DFT results

formula  case  method  remark  log₁₀ of the equilibrium fractional surface coverage of the undissociated molecule at 250 °C, reactions excluded
a-SiO2 with an OH site density of 4.1 sites/nm²  C6H6 adsorbed, 1.45 nm² supercell, gas pressure 10 Pa  transition-state theory on ωB97M-V//r2SCAN+rVV10  not checked against measurements; one patch of a glass that a learned potential made; the slab has a lower form  -5.0
bare Ru(0001) surface  HfCl4 adsorbed on a full inhibitor layer of hexanethiol (bound by HexSH → C6H13S* + ½ H2; 5.7 per nm²), less one molecule per cell,, 1.57 nm² supercell, gas pressure 10 Pa  transition-state theory on optB88-vdW//r2SCAN+rVV10  not checked against measurements; with estimated vibrations  -6.9
β-Si3N4(0001) surface with OH and NH densities of 6.0 and 6.0 nm⁻², respectively  tricarbonyl(trimethylenemethane)ruthenium adsorbed on a full inhibitor layer of bis(dimethylamino)dimethylsilane (bound by SiMe2(NMe2)2 + H* → SiC4H12N* + C2H7N; 2.0 per nm²), 1.50 nm² supercell, gas pressure 10 Pa  transition-state theory on r2SCAN+rVV10  not checked against measurements; the slab has a lower form; with estimated vibrations  -10.9
a-HfO2 with an OH site density of 6.7 sites/nm²  tricarbonyl(trimethylenemethane)ruthenium adsorbed on a full inhibitor layer of (dimethylamino)trimethylsilane (bound by SiMe3(NMe2) + H* → SiC3H9* + C2H7N; 2.5 per nm²), less one molecule per cell,, 1.19 nm² supercell, gas pressure 10 Pa  transition-state theory on HSE06-D3(BJ)//r2SCAN+rVV10  not checked against measurements; one patch of a glass that a learned potential made; with estimated vibrations  -5.7
0.50 ML O/W(110) in the (2×1) phase (3-fold hollow sites)  tetrakis(dimethylamido)hafnium adsorbed, 1.13 nm² supercell, gas pressure 10 Pa  transition-state theory on r2SCAN+rVV10  not checked against measurements; the adsorbed molecule has a nearly broken bond  0.0